DFT results

Ba2MgF6 in I4/mmm, (100) surface, 4.0 Å film | r2SCAN | computed band-gap energy 7.3 eV
MgCd3Se3Te in P3m1, (11-20) surface, 4.4 Å film | HSE06 | average distance from each atom to its closest neighbor 2.581 Å | extent of the slab's atomic coordinates along the surface normal 3.053 Å | shortest interatomic distance 2.501 Å
B1 CrN, (001) slab, 6.1 Å film | r2SCAN+rVV10 (remark: not the ground state) | N(E) within ~0.2 eV of EF 0.731 states/eV per atom | spin polarization around the Fermi energy 97.21 % | max. atomic spin moment ms 3.087 μ_B
ScCsS2 in P63/mmc, #194, (11-20) slab, 9.6 Å film | HISS | valence band maximum below the vacuum level 4.7 eV
Rh7MoNb8 in Cmmm, #65, far pair | r2SCAN | N(E) within ~0.4 eV of EF 0.785 states/eV per atom
MgBa2S2I2 in I4/mmm, #139, (100) slab, 5.0 Å film | r2SCAN | valence band maximum below the vacuum level 5.8 eV
Al3Ga2InSb4P2 in P1, #1 | HSE06 | computed band-gap energy 1.2 eV
WHf3O8 in P2, #3 | PBEsol | N(E) within ~0.4 eV of EF 0.516 states/eV per atom